La2AsSe (space group I4_1/amd, No. 141), neutral lanthanum vacancy, pure-element reservoirs, 32-atom supercell by r2SCAN → defect formation enthalpy ΔH_f 3.44 eV
Ag-Cu compound Ag2Cu (space group P4/mmm, No. 123), neutral interstitial nitrogen atom, 24-atom supercell, Ag-rich conditions by HSE06 (remark: doubtful: it includes the strain energy of another functional's geometry) → defect formation enthalpy ΔH_f 2.65 eV
BaSbAsO6 (space group P312, No. 149), neutral oxygen vacancy, pure-element reservoirs, 27-atom supercell by r2SCAN → defect formation enthalpy ΔH_f 3.41 eV
Mg-Hf-Ni compound Mg3HfNi8 (space group Cm, No. 8), neutral nickel on the magnesium site (next to 3 Hf, 1 Mg and 12 Ni), pure-element reservoirs, 36-atom supercell by BEEF-vdW (remark: doubtful: it includes the strain energy of another functional's geometry) → defect formation enthalpy ΔH_f 0.30 eV
Sn3Ge4Se2Te5 (space group Cm, No. 8), neutral tin on the selenium site (next to 3 Ge and 3 Sn), pure-element reservoirs, 42-atom supercell by PET-OMAD-S (machine-learned potential) → defect formation enthalpy ΔH_f 1.19 eV
Mo-Cr compound Mo4Cr (space group I4/m, No. 87), neutral molybdenum vacancy, 25-atom supercell, Mo-rich conditions by HSE06 (remark: doubtful: it includes the strain energy of another functional's geometry) → defect formation enthalpy ΔH_f 3.66 eV
Hf-Cr-Fe-Al compound HfCrFeAl (space group F-43m, No. 216), neutral interstitial boron atom, pure-element reservoirs, 32-atom supercell by SCAN+rVV10 (remark: doubtful: it includes the strain energy of another functional's geometry) → defect formation enthalpy ΔH_f 2.85 eV
La-Ir-Zn compound LaIr3Zn2 (space group P6/mmm, No. 191), neutral native zinc interstitial, pure-element reservoirs, 36-atom supercell by r2SCAN → defect formation enthalpy ΔH_f -0.14 eV
Sr2Al7Si (strontium aluminum silicide) (space group P-4m2, No. 115), neutral aluminum vacancy (site 4 of 5), pure-element reservoirs, 40-atom supercell by PBEsol → defect formation enthalpy ΔH_f 0.24 eV
SrRhO6I (space group P312, No. 149), neutral interstitial copper atom, pure-element reservoirs, 27-atom supercell by SevenNet-0+D3(BJ) (machine-learned potential) → defect formation enthalpy ΔH_f 1.19 eV
La2Ir4GaSi3 (lanthanum iridium gallium silicide) (space group P-4m2, No. 115), neutral silicon vacancy (5-fold site), pure-element reservoirs, 30-atom supercell by HSE06 (remark: doubtful: it includes the strain energy of another functional's geometry) → defect formation enthalpy ΔH_f 3.59 eV
SrRh6GeAs3 (space group P-6m2, No. 187), neutral rhodium vacancy (11-fold site), pure-element reservoirs, 33-atom supercell by BEEF-vdW (remark: doubtful: it includes the strain energy of another functional's geometry) → defect formation enthalpy ΔH_f 1.18 eV